Simulation summary

crystal  symmetry  case  method  remark  V/N [Å3/atom]
MoAlN2  P3m1, #156  -  DFT-PBE  -  11
SnCdGe2N4  Cm, #8  -  PET-OMat-S (machine-learned potential)  -  14
CdZrO2Br2  P4mm  at 1 GPa  PBE+D3(BJ)  -  19
Ga3PAs2  Imm2, #44  -  SevenNet-l3i5 (machine-learned potential)  -  23
Au3Cu3Sn5Bi  P3m1, #156  +2.4% biaxial strain in the (0001) plane  DFT-PBEsol  -  22
BiPCr2O6  R3, #146  -  PET-OMat-S (machine-learned potential)  not the ground state  13
ordered Si0.5Ge0.5  C2/m, #12  +0.75% biaxial strain in the (100) plane  DFT-PBE  -  22
PbSn2SSe2  P-3m1, #164  -1.2% biaxial strain in the (11-20) plane  optB86b-vdW  -  26
NbWV2O8  Imm2, #44  -  DFT-PBEsol  -  11
PbHg3SeTe3  P4/mmm  -  MACE-MPA-0 (machine-learned potential)  -  30
LaSbIn2O6  R32  -  DFT-PBEsol  -  14
Pb2SSe  P3m1  -  PET-OMat-S (machine-learned potential)  -  35
Al5InAs3P3  P1, #1  -  GFN1-xTB (tight binding)  -  22
Nb2W2Mo  C2/m, #12  -  DFT (LDA)  -  16
HgSiN2  P3m1, #156  at 2.5 GPa  PET-MAD-S 1.6 (machine-learned potential)  -  12
Cs2LiCoF6  R-3m  -  DFT-PBEsol  -  16